Relaxed structures from a DFT study of a Si dangling bond (backed by three O) near the interface of SiO2 on Si0.75Ge0.25(001) strained to Si

They can include metastable forms and reference structures, such as a clean host or a free molecule. Learned potentials proposed many of the starting structures, and made any amorphous part.

A reaction's end (Ge20H8O69SSi113), relaxed in r2SCAN:
211
Lattice="10.8886 0 0 0 10.8886 0 0.5327 0.1803 30.2467" pbc="T T T"
O 2.805 8.188 0.157
O 8.321 2.693 0.255
Si 4.386 4.104 0.639
Si 1.646 7.092 0.598
Si 3.929 9.308 0.631
Si 1.265 1.259 0.704
Si 7.241 1.554 0.776
Si 9.432 3.769 0.838
Si 7.434 7.364 0.776
Si 9.11 9.095 0.777
Si 2.802 5.409 1.851
Si 2.818 0.031 1.967
Si 8.311 5.512 1.972
Si 0.083 8.195 1.966
Si 5.566 8.196 1.952
Si 5.668 2.76 2.055
Si 8.274 10.845 2.12
Si 0.044 2.601 2.174
Si 4.203 1.395 3.327
Si 1.492 4.065 3.32
Si 4.192 6.768 3.265
Si 1.461 9.546 3.341
Si 6.987 4.141 3.399
Si 9.691 6.797 3.378
Si 6.834 9.544 3.422
Si 9.61 1.276 3.524
Si 2.868 2.755 4.711
Ge 5.526 5.442 4.746
Si 2.86 8.168 4.656
Si 8.288 8.181 4.713
Si 8.304 2.752 4.782
Ge 0.131 5.405 4.762
Ge 0.12 10.816 4.842
Ge 5.494 10.907 4.797
Ge 1.527 6.829 6.131
Ge 6.937 6.834 6.147
Si 4.142 9.495 6.145
Ge 1.513 1.391 6.152
Ge 6.923 1.406 6.177
Si 4.184 4.074 6.156
Si 9.654 4.056 6.182
Si 9.603 9.473 6.19
Si 2.864 5.444 7.54
Si 8.297 5.428 7.524
Si 5.537 8.191 7.528
Si 10.997 8.151 7.532
Si 2.837 10.871 7.535
Si 8.287 10.883 7.545
Si 11.009 2.722 7.557
Si 5.542 2.756 7.55
Si 4.18 1.379 8.872
Si 9.633 1.367 8.916
Si 1.508 4.067 8.893
Si 6.943 4.082 8.901
Si 4.2 6.827 8.909
Si 9.646 6.79 8.883
Si 1.47 9.512 8.889
Si 6.911 9.532 8.894
Si 8.291 8.162 10.221
Si 2.877 2.738 10.271
Si 8.295 2.745 10.291
Ge 5.569 5.439 10.292
Ge 11 5.403 10.27
Si 2.847 8.2 10.273
Ge 5.522 10.911 10.268
Ge 10.99 10.859 10.298
Si 9.591 9.473 11.649
Ge 1.528 1.372 11.681
Ge 6.889 1.415 11.702
Si 4.215 4.067 11.694
Si 9.652 4.063 11.702
Ge 1.511 6.792 11.671
Ge 6.973 6.832 11.698
Si 4.162 9.569 11.679
Si 11.032 2.72 13.049
Si 10.936 8.104 13.006
Si 5.555 8.243 12.995
Si 8.223 10.827 12.991
Si 2.908 5.434 13.066
Si 8.335 5.432 13.096
Si 2.857 10.905 13.134
Si 5.536 2.781 13.16
Si 9.603 1.293 14.259
Si 1.417 9.434 14.314
Si 1.548 4.06 14.404
Si 4.266 6.893 14.364
Si 6.876 9.534 14.431
Si 6.978 4.134 14.501
Si 9.649 6.801 14.497
Si 4.184 1.419 14.56
Si 10.899 10.755 15.589
Si 8.37 2.655 15.714
Si 2.805 8.163 15.697
Ge 11.09 5.412 15.821
Ge 5.773 5.748 15.825
Si 8.277 8.226 15.796
Si 3.022 2.978 15.931
Ge 5.578 10.923 15.915
O 1.079 0.883 16.309
Si 10.082 3.615 16.988
Si 4.21 4.609 17.056
Si 1.819 6.577 17.118
Si 3.958 9.608 17.099
Si 9.421 9.761 17.095
Si 7.298 1.167 17.171
Si 0.821 2.007 17.449
O 2.326 2.631 17.438
Ge 6.951 7.175 17.482
O 3.035 5.609 17.642
O 8.377 10.912 17.656
H 3.031 10.525 17.818
O 5.032 3.97 18.305
H 9.666 3.983 18.353
O 1.117 7.222 18.439
O 10.003 8.973 18.413
O 6.811 2.009 18.484
Si 5.368 8.563 18.592
O 0.343 1.221 18.782
Si 6.324 3.428 19.099
O 7.561 4.487 19.12
O 9.604 6.428 19.189
Si 10.645 7.683 19.167
Si 8.021 6.037 19.368
O 5.996 9.866 19.399
O 4.808 7.547 19.765
Si 10.94 1.279 20.367
O 5.822 3.215 20.603
O 9.349 1.249 20.728
O 11.058 8.158 20.658
O 4.685 0.865 20.848
O 0.691 2.657 20.887
Si 5.668 10.477 20.869
O 7.751 6.33 20.956
O 0.687 10.81 21.007
O 3.255 3.007 21.301
Si 4.721 2.377 21.437
Si 4.613 7.732 21.369
O 7.034 11.002 21.526
O 1.625 5.055 21.593
Si 10.895 9.46 21.603
O 3.086 7.344 21.732
O 4.984 9.273 21.723
Si 8.592 0.297 21.812
Si 1.773 3.433 21.793
O 9.303 9.731 21.774
O 5.565 6.755 22.23
Si 7.047 6.143 22.41
Si 2.366 6.143 22.541
O 6.994 4.588 22.881
O 5.277 2.506 22.958
O 0.668 9.191 23.041
O 8.757 0.935 23.281
O 1.416 2.997 23.308
O 3.491 5.282 23.332
O 7.789 6.983 23.581
S 3.116 10.912 23.589
O 1.387 6.759 23.663
Si 6.227 3.501 23.816
H 1.857 3.429 24.049
H 2.117 0.779 24.069
Si 0.678 8.097 24.225
H 4.037 0.711 24.281
O 10.072 7.699 24.621
Si 8.099 1.198 24.725
O 7.238 2.568 24.666
O 5.321 4.315 24.884
Si 3.927 5.12 24.87
Si 8.595 7.209 24.966
O 7.169 10.808 25.149
O 2.726 4.234 25.526
O 1.406 8.701 25.516
O 4.085 6.561 25.562
O 9.33 1.413 25.752
O 8.664 5.794 25.77
O 7.937 8.367 25.899
O 5.417 8.844 25.983
Si 6.871 9.561 26.158
O 0.763 2.683 26.377
H 2.856 10.633 26.404
Si 4.549 7.646 26.671
Si 2.035 3.572 26.833
Si 2.145 9.412 26.767
Si 10.165 2.217 26.872
O 9.361 3.589 27.219
Si 8.963 5.167 27.235
O 3.232 8.321 27.329
O 3.133 2.623 27.537
O 5.303 4.152 27.658
O 6.934 10.193 27.655
O 1.632 4.77 27.827
O 5.437 6.83 27.766
O 10.189 6.018 27.902
O 1.024 9.833 27.864
O 5.37 1.448 27.981
O 10.374 1.167 28.095
O 7.621 5.33 28.113
Si 4.568 2.824 28.248
Si 6.034 5.439 28.349
Si 6.151 0.231 28.727
Si 0.575 5.527 28.784
Si 10.985 10.735 28.831
O 9.834 9.769 29.447
O 1.37 6.732 29.51
O 5.096 10.186 29.533
H 7.69 7.327 29.583
O 7.212 0.93 29.717
O 4.388 3.127 29.832
O 10.896 4.458 29.845
H 2.312 2.363 29.935
O 5.75 5.364 29.95
O 0.925 0.313 30.135

A reaction's end (Ge20H8O69SSi113), relaxed in r2SCAN:
211
Lattice="10.8886 0 0 0 10.8886 0 0.5327 0.1803 30.2467" pbc="T T T"
O 8.347 2.729 0.239
O 2.831 8.214 0.15
Si 4.416 4.135 0.636
Si 1.667 7.126 0.596
Si 3.953 9.333 0.628
Si 1.301 1.305 0.71
Si 7.263 1.589 0.746
Si 9.171 9.121 0.728
Si 9.461 3.8 0.829
Si 7.472 7.399 0.752
Si 2.819 5.43 1.841
Si 5.598 8.217 1.939
Si 2.843 0.057 1.967
Si 5.702 2.791 2.049
Si 8.338 5.543 1.961
Si 0.112 8.225 1.971
Si 8.304 10.865 2.072
Si 0.059 2.626 2.176
Si 4.232 1.421 3.32
Si 1.513 4.087 3.318
Si 4.217 6.788 3.253
Si 1.487 9.573 3.344
Si 7.018 4.169 3.395
Si 9.715 6.822 3.374
Si 6.87 9.568 3.399
Si 9.621 1.291 3.508
Si 2.89 2.774 4.707
Ge 5.546 5.46 4.74
Si 2.885 8.185 4.651
Si 8.31 8.203 4.707
Ge 5.525 0.037 4.783
Si 8.324 2.769 4.777
Ge 0.152 5.425 4.76
Ge 0.134 10.838 4.836
Ge 1.531 1.409 6.148
Ge 1.55 6.847 6.129
Ge 6.957 6.853 6.142
Si 4.17 9.513 6.136
Ge 6.944 1.423 6.175
Si 4.204 4.09 6.155
Si 9.675 4.07 6.179
Si 9.623 9.49 6.189
Si 5.559 2.767 7.55
Si 8.313 5.44 7.52
Si 2.881 5.457 7.541
Si 5.555 8.205 7.527
Si 11.016 8.164 7.532
Si 2.855 10.883 7.528
Si 8.304 10.897 7.546
Si 0.139 2.736 7.558
Si 4.195 1.389 8.872
Si 9.65 1.378 8.919
Si 1.525 4.079 8.896
Si 6.96 4.093 8.902
Si 4.216 6.84 8.911
Si 9.662 6.799 8.882
Si 1.49 9.523 8.889
Si 6.927 9.544 8.896
Si 8.304 8.169 10.222
Si 2.892 2.746 10.273
Si 8.309 2.753 10.295
Ge 5.581 5.446 10.294
Ge 11.012 5.409 10.274
Si 2.859 8.207 10.279
Ge 5.533 10.916 10.272
Ge 11.005 10.866 10.299
Ge 1.542 1.378 11.685
Ge 6.899 1.42 11.706
Si 4.227 4.074 11.699
Si 9.665 4.068 11.71
Ge 1.522 6.797 11.678
Ge 6.986 6.837 11.702
Si 9.605 9.476 11.65
Si 4.174 9.572 11.688
Si 10.942 8.104 13.015
Si 5.563 8.239 13.005
Si 8.231 10.826 12.991
Si 11.046 2.721 13.057
Si 2.916 5.434 13.077
Si 8.342 5.435 13.104
Si 2.865 10.908 13.141
Si 5.544 2.786 13.167
Si 9.613 1.288 14.258
Si 1.425 9.432 14.322
Si 1.56 4.059 14.421
Si 4.273 6.889 14.38
Si 6.89 9.528 14.436
Si 6.984 4.136 14.511
Si 9.654 6.799 14.511
Si 4.191 1.424 14.567
Si 10.901 10.749 15.596
Si 8.383 2.651 15.71
Si 2.807 8.16 15.71
Ge 11.094 5.408 15.836
Ge 5.772 5.738 15.849
Si 8.278 8.218 15.818
Ge 5.588 10.921 15.907
Si 3.028 2.971 15.959
O 1.077 0.892 16.301
Si 10.083 3.609 17.003
Si 4.208 4.604 17.093
Si 1.815 6.58 17.14
Si 3.964 9.619 17.094
Si 9.425 9.755 17.113
Si 7.305 1.162 17.158
Si 0.818 1.991 17.464
O 2.323 2.617 17.461
Ge 6.941 7.173 17.51
O 3.03 5.609 17.662
O 8.374 10.906 17.661
H 3.037 10.543 17.805
O 5.02 3.986 18.362
H 9.642 3.98 18.36
O 9.997 8.972 18.441
O 6.804 2.013 18.458
O 1.107 7.222 18.459
Si 5.338 8.563 18.61
O 0.336 1.167 18.775
Si 6.315 3.405 19.124
O 7.543 4.473 19.181
O 9.593 6.422 19.208
Si 10.635 7.678 19.195
Si 8.011 6.027 19.396
O 5.945 9.841 19.467
O 4.722 7.534 19.741
Si 10.916 1.212 20.359
O 5.824 3.093 20.616
O 9.321 1.142 20.697
O 11.039 8.139 20.693
O 0.638 2.6 20.884
O 4.64 0.767 21.023
O 7.749 6.34 20.984
Si 5.638 10.39 20.967
O 0.701 10.773 21.02
O 3.229 2.938 21.229
Si 4.537 7.655 21.351
Si 4.69 2.325 21.467
O 1.585 4.96 21.583
O 7.033 10.878 21.597
O 3.009 7.271 21.713
Si 10.933 9.433 21.662
Si 8.59 0.248 21.849
Si 1.757 3.342 21.774
O 4.935 9.171 21.781
O 9.352 9.71 21.912
O 5.481 6.622 22.148
Si 6.98 6.085 22.395
Si 2.31 6.059 22.523
O 6.976 4.52 22.833
O 5.169 2.523 23.003
O 0.775 9.14 23.071
O 8.743 1.007 23.261
O 1.474 2.846 23.281
O 3.456 5.235 23.318
O 1.307 6.643 23.638
O 7.603 6.932 23.627
Si 6.182 3.494 23.818
H 1.959 3.212 24.027
Si 0.609 7.986 24.192
O 9.949 7.666 24.404
Si 8.102 1.234 24.718
O 7.167 2.552 24.679
O 5.34 4.388 24.875
Si 3.919 5.145 24.854
Si 8.528 7.169 24.93
O 7.255 10.792 25.146
S 2.842 10.919 25.353
O 2.761 4.242 25.546
O 4.05 6.613 25.503
O 1.237 8.436 25.601
O 9.331 1.535 25.722
O 8.7 5.773 25.749
O 7.941 8.318 25.92
O 5.465 8.847 25.931
H 9.998 10.281 26.047
Si 6.912 9.555 26.146
H 3.602 0.561 26.327
H 9.881 9.598 26.303
O 0.746 2.789 26.404
Si 4.551 7.687 26.609
Si 2.091 9.383 26.598
Si 10.163 2.282 26.879
Si 2.043 3.632 26.854
Si 8.961 5.201 27.243
O 3.263 8.443 27.24
O 9.335 3.622 27.285
O 3.116 2.674 27.592
O 5.316 4.166 27.65
O 6.939 10.202 27.642
O 5.383 6.849 27.73
O 1.663 4.859 27.825
O 1.189 9.972 27.807
O 10.184 6.057 27.911
O 5.346 1.451 27.951
O 10.387 1.191 28.064
O 7.603 5.412 28.086
Si 4.579 2.847 28.253
Si 6.016 5.479 28.326
Si 6.164 0.256 28.707
Si 0.585 5.583 28.783
Si 11.069 10.785 28.781
O 9.961 9.759 29.392
O 1.364 6.797 29.513
O 5.125 10.217 29.536
H 7.713 7.347 29.565
O 7.225 0.991 29.672
O 4.453 3.13 29.843
O 10.932 4.497 29.844
O 5.742 5.41 29.93
H 2.366 2.445 29.987
O 0.977 0.385 30.095

A reaction's end (Ge20H8O69SSi113), relaxed in HSE06:
211
Lattice="10.8886 0 0 0 10.8886 0 0.5327 0.1803 30.2467" pbc="T T T"
O 2.814 8.181 0.184
O 8.319 2.697 0.285
Si 4.396 4.111 0.648
Si 1.656 7.087 0.618
Si 1.271 1.248 0.716
Si 3.934 9.302 0.654
Si 7.242 1.554 0.792
Si 7.447 7.364 0.804
Si 9.123 9.099 0.795
Si 9.434 3.768 0.861
Si 2.816 5.411 1.868
Si 2.814 0.019 1.985
Si 8.315 5.509 1.997
Si 0.089 8.19 1.981
Si 5.574 8.193 1.971
Si 5.667 2.758 2.065
Si 8.278 10.845 2.132
Si 0.05 2.594 2.183
Si 4.201 1.392 3.334
Si 1.5 4.059 3.325
Si 4.198 6.769 3.28
Si 6.987 4.137 3.41
Si 9.695 6.797 3.391
Si 1.463 9.537 3.357
Si 6.841 9.542 3.431
Si 9.613 1.275 3.534
Si 2.871 2.753 4.717
Si 2.865 8.164 4.667
Si 8.293 8.18 4.719
Si 8.307 2.751 4.787
Ge 0.139 5.4 4.767
Ge 5.529 5.438 4.756
Ge 0.12 10.811 4.85
Ge 5.495 10.906 4.802
Ge 1.531 6.825 6.138
Ge 1.516 1.389 6.157
Ge 6.925 1.404 6.181
Si 4.184 4.07 6.163
Si 9.657 4.053 6.184
Ge 6.941 6.833 6.153
Si 4.145 9.493 6.15
Si 9.603 9.47 6.197
Si 2.866 5.439 7.545
Si 8.302 5.424 7.524
Si 10.999 8.148 7.532
Si 5.538 8.19 7.53
Si 2.84 10.868 7.537
Si 8.288 10.88 7.548
Si 11.009 2.72 7.559
Si 5.544 2.754 7.551
Si 4.181 1.378 8.869
Si 9.632 1.366 8.914
Si 1.51 4.064 8.891
Si 6.946 4.079 8.897
Si 4.2 6.827 8.908
Si 9.647 6.788 8.88
Si 1.471 9.509 8.885
Si 6.912 9.53 8.892
Si 8.292 8.16 10.213
Si 2.879 2.736 10.264
Si 8.295 2.743 10.286
Ge 5.571 5.437 10.285
Ge 11.001 5.402 10.266
Si 2.846 8.198 10.268
Ge 5.524 10.91 10.264
Ge 10.99 10.856 10.29
Si 9.591 9.47 11.638
Ge 1.53 1.369 11.672
Ge 6.89 1.414 11.7
Si 4.215 4.064 11.683
Si 9.65 4.062 11.692
Ge 1.511 6.792 11.668
Ge 6.973 6.832 11.69
Si 4.158 9.568 11.671
Si 11.031 2.719 13.032
Si 10.934 8.107 12.999
Si 5.55 8.242 12.981
Si 8.225 10.82 12.98
Si 2.912 5.43 13.055
Si 8.333 5.429 13.083
Si 2.856 10.903 13.124
Si 5.531 2.781 13.151
Si 9.607 1.291 14.24
Si 1.417 9.436 14.306
Si 1.547 4.056 14.384
Si 4.264 6.892 14.35
Si 6.871 9.53 14.415
Si 4.178 1.418 14.547
Si 6.973 4.133 14.483
Si 9.641 6.802 14.48
Si 10.893 10.755 15.576
Si 8.368 2.651 15.681
Si 2.805 8.159 15.682
Ge 11.088 5.412 15.79
Ge 5.771 5.748 15.811
Si 8.26 8.217 15.781
Si 3.01 2.974 15.917
Ge 5.575 10.92 15.894
O 1.061 0.868 16.325
Si 10.074 3.618 16.951
Si 4.202 4.606 17.036
Si 7.297 1.169 17.141
Si 1.813 6.573 17.097
Si 3.959 9.605 17.081
Si 9.406 9.755 17.065
Si 0.807 2.014 17.439
O 2.311 2.633 17.416
Ge 6.944 7.169 17.478
O 3.027 5.606 17.617
O 8.371 10.912 17.622
H 3.032 10.522 17.794
O 5.033 3.975 18.28
H 9.641 4.002 18.305
O 6.812 2.023 18.444
O 1.102 7.216 18.41
O 9.993 8.963 18.375
Si 5.358 8.562 18.585
O 11.213 1.265 18.788
Si 6.319 3.429 19.077
O 7.554 4.487 19.118
Si 10.638 7.687 19.143
O 9.597 6.434 19.187
Si 8.02 6.032 19.37
O 5.981 9.862 19.393
O 4.794 7.551 19.756
Si 10.932 1.296 20.373
O 5.808 3.2 20.573
O 11.06 8.181 20.623
O 9.347 1.258 20.746
O 4.684 0.855 20.849
O 0.684 2.664 20.908
Si 5.665 10.467 20.865
O 7.759 6.318 20.959
O 0.687 10.823 20.99
O 3.251 2.997 21.298
Si 4.718 2.369 21.423
Si 4.612 7.727 21.36
O 7.038 10.983 21.511
O 1.63 5.05 21.61
Si 10.902 9.47 21.581
O 3.091 7.333 21.732
O 4.982 9.265 21.718
Si 8.59 0.291 21.813
Si 1.778 3.43 21.803
O 9.313 9.735 21.764
O 5.572 6.755 22.212
Si 7.049 6.141 22.409
Si 2.365 6.145 22.549
O 5.281 2.507 22.937
O 6.983 4.59 22.883
O 0.681 9.195 23.013
O 8.739 0.911 23.289
O 1.438 2.987 23.318
O 3.484 5.293 23.349
O 7.782 6.973 23.589
S 3.16 10.921 23.637
O 1.38 6.771 23.656
Si 6.219 3.496 23.808
H 2.17 0.846 24.031
H 1.861 3.434 24.057
Si 0.672 8.112 24.207
H 4.072 0.707 24.347
O 10.061 7.728 24.589
Si 8.092 1.198 24.73
O 7.228 2.562 24.652
O 5.304 4.292 24.88
Si 3.924 5.116 24.881
Si 8.599 7.221 24.962
O 7.167 10.816 25.179
O 2.716 4.246 25.543
O 1.39 8.713 25.503
O 4.107 6.552 25.571
O 9.328 1.436 25.744
O 8.7 5.816 25.777
O 7.938 8.376 25.896
O 5.423 8.838 26.008
Si 6.872 9.563 26.177
O 0.765 2.684 26.396
H 2.846 10.633 26.403
Si 4.546 7.642 26.682
Si 2.034 3.576 26.848
Si 2.132 9.413 26.756
Si 10.162 2.223 26.873
O 9.365 3.599 27.219
Si 8.974 5.178 27.239
O 3.217 8.316 27.31
O 3.14 2.636 27.547
O 5.322 4.145 27.672
O 6.925 10.193 27.674
O 1.625 4.764 27.848
O 5.417 6.824 27.787
O 10.194 6.016 27.927
O 1.012 9.831 27.855
O 5.361 1.446 28.013
O 10.36 1.157 28.084
O 7.622 5.351 28.098
Si 4.572 2.83 28.264
Si 6.039 5.44 28.357
Si 6.15 0.232 28.75
Si 0.576 5.523 28.808
Si 10.984 10.736 28.827
O 1.381 6.717 29.537
O 9.847 9.771 29.467
H 7.709 7.316 29.614
O 5.107 10.188 29.566
O 7.212 0.935 29.734
O 4.382 3.147 29.841
O 10.893 4.463 29.872
H 2.353 2.357 29.974
O 5.771 5.358 29.958
O 0.936 0.329 30.115

A reaction's end (Ge20H8O69SSi113), relaxed in HSE06:
211
Lattice="10.8886 0 0 0 10.8886 0 0.5327 0.1803 30.2467" pbc="T T T"
O 2.864 8.212 0.167
O 8.36 2.745 0.282
Si 4.427 4.158 0.647
Si 1.693 7.128 0.606
Si 1.291 1.256 0.684
Si 3.996 9.316 0.667
Si 7.286 1.595 0.774
Si 7.484 7.389 0.8
Si 9.165 9.122 0.764
Si 9.479 3.805 0.864
Si 2.839 5.442 1.864
Si 2.842 0.039 1.966
Si 8.351 5.537 2
Si 0.123 8.22 1.974
Si 5.614 8.199 1.987
Si 5.703 2.791 2.051
Si 8.311 10.868 2.107
Si 0.084 2.602 2.17
Si 4.23 1.418 3.315
Si 1.529 4.075 3.316
Si 4.226 6.782 3.287
Si 7.021 4.158 3.409
Si 9.731 6.825 3.389
Si 1.497 9.562 3.352
Si 6.881 9.566 3.425
Si 9.64 1.291 3.523
Si 2.901 2.77 4.71
Si 2.892 8.182 4.666
Si 8.325 8.201 4.719
Ge 5.521 0.038 4.787
Si 8.335 2.764 4.783
Ge 0.165 5.414 4.76
Ge 5.555 5.449 4.759
Ge 0.147 10.829 4.845
Ge 1.557 6.838 6.134
Ge 6.968 6.85 6.149
Si 4.174 9.512 6.144
Ge 1.542 1.406 6.152
Ge 6.95 1.418 6.176
Si 4.21 4.081 6.165
Si 9.683 4.068 6.181
Si 9.633 9.487 6.199
Si 8.323 5.435 7.522
Si 2.889 5.451 7.545
Si 0.134 8.157 7.533
Si 5.561 8.203 7.528
Si 2.863 10.88 7.533
Si 8.31 10.893 7.546
Si 0.144 2.733 7.558
Si 5.567 2.762 7.553
Si 4.203 1.386 8.871
Si 9.653 1.377 8.914
Si 1.531 4.074 8.893
Si 6.968 4.088 8.898
Si 4.221 6.839 8.908
Si 9.668 6.796 8.88
Si 1.496 9.518 8.885
Si 6.934 9.54 8.893
Si 8.309 8.165 10.214
Si 2.898 2.743 10.265
Si 8.314 2.749 10.29
Ge 5.588 5.444 10.285
Ge 11.018 5.407 10.27
Si 2.863 8.204 10.273
Ge 5.539 10.913 10.269
Ge 11.008 10.862 10.289
Si 9.609 9.473 11.638
Ge 1.548 1.373 11.672
Ge 6.904 1.419 11.704
Si 4.231 4.072 11.686
Si 9.667 4.066 11.7
Ge 1.526 6.796 11.676
Ge 6.989 6.835 11.693
Si 4.175 9.57 11.679
Si 11.049 2.718 13.038
Si 10.943 8.108 13.006
Si 5.562 8.236 12.991
Si 8.237 10.818 12.98
Si 2.924 5.43 13.064
Si 8.344 5.431 13.089
Si 2.868 10.904 13.13
Si 5.542 2.787 13.154
Si 9.622 1.285 14.237
Si 1.428 9.434 14.312
Si 1.563 4.053 14.397
Si 4.274 6.887 14.366
Si 6.888 9.523 14.418
Si 6.984 4.135 14.491
Si 9.648 6.801 14.491
Si 4.188 1.424 14.55
Si 10.898 10.748 15.581
Si 8.385 2.648 15.675
Si 2.811 8.157 15.695
Ge 11.097 5.408 15.798
Ge 5.774 5.737 15.835
Si 8.261 8.206 15.801
Si 3.019 2.968 15.94
Ge 5.59 10.921 15.882
O 1.059 0.875 16.32
Si 10.076 3.616 16.962
Si 7.309 1.165 17.127
Si 4.204 4.598 17.072
Si 1.813 6.572 17.113
Si 3.969 9.623 17.071
Si 9.411 9.746 17.078
O 2.31 2.62 17.434
Si 0.804 2.004 17.45
Ge 6.932 7.168 17.507
O 3.025 5.603 17.633
O 8.372 10.905 17.625
H 3.04 10.548 17.774
O 5.022 3.985 18.337
H 9.617 4.003 18.307
O 6.812 2.027 18.418
O 1.09 7.205 18.425
O 9.989 8.957 18.396
Si 5.327 8.567 18.597
O 11.207 1.228 18.784
Si 6.312 3.402 19.103
O 7.534 4.474 19.181
O 9.581 6.423 19.203
Si 10.625 7.673 19.161
Si 8.005 6.025 19.403
O 5.937 9.835 19.462
O 4.69 7.548 19.72
Si 10.906 1.23 20.365
O 5.817 3.073 20.587
O 11.039 8.151 20.649
O 9.315 1.158 20.713
O 0.636 2.591 20.935
O 4.64 0.755 21.021
O 7.754 6.331 20.993
Si 5.635 10.379 20.961
O 0.694 10.778 20.99
O 3.233 2.922 21.228
Si 4.522 7.654 21.33
Si 4.696 2.311 21.455
O 1.595 4.939 21.611
Si 10.928 9.436 21.621
O 7.031 10.865 21.586
O 3.001 7.262 21.699
Si 8.584 0.242 21.845
Si 1.774 3.326 21.798
O 4.928 9.162 21.771
O 9.35 9.709 21.873
O 5.472 6.616 22.107
Si 6.964 6.09 22.394
Si 2.307 6.061 22.527
O 6.951 4.529 22.838
O 5.184 2.512 22.985
O 0.769 9.145 23.028
O 8.737 0.971 23.27
O 1.54 2.822 23.313
O 3.453 5.264 23.341
O 1.283 6.652 23.614
O 7.545 6.936 23.645
Si 6.173 3.489 23.815
H 1.965 3.277 24.046
Si 0.568 7.992 24.142
O 9.9 7.689 24.291
Si 8.097 1.232 24.721
O 7.187 2.565 24.66
H 1.788 0.363 24.781
O 5.309 4.352 24.878
Si 3.908 5.141 24.873
Si 8.514 7.21 24.909
O 7.215 10.82 25.157
S 2.926 10.885 25.394
O 2.723 4.258 25.547
O 4.066 6.601 25.532
O 1.131 8.43 25.576
O 9.333 1.506 25.725
O 8.731 5.839 25.754
O 7.968 8.387 25.889
O 5.458 8.855 25.983
Si 6.902 9.582 26.161
O 0.751 2.747 26.438
Si 4.52 7.698 26.633
Si 1.999 9.375 26.556
Si 10.142 2.282 26.883
Si 2.039 3.623 26.865
O 9.332 3.649 27.24
Si 8.966 5.234 27.237
O 3.195 8.457 27.191
O 3.148 2.709 27.587
O 6.953 10.229 27.65
O 5.339 4.184 27.669
O 0.987 9.948 27.687
O 1.636 4.841 27.832
O 5.333 6.867 27.775
O 10.185 6.06 27.943
O 5.396 1.488 28.033
O 10.316 1.204 28.086
O 7.597 5.461 28.057
H 3.062 0.493 28.236
Si 4.597 2.87 28.273
Si 6.016 5.505 28.34
Si 6.21 0.271 28.746
H 3.189 10.842 28.725
Si 0.588 5.583 28.804
Si 10.992 10.775 28.766
O 9.907 9.76 29.425
O 1.399 6.782 29.524
H 7.729 7.335 29.615
O 5.24 10.193 29.612
O 7.293 0.989 29.694
O 4.418 3.184 29.853
O 10.937 4.517 29.88
O 5.773 5.418 29.946
H 2.381 2.392 29.973
O 0.955 0.355 30.056
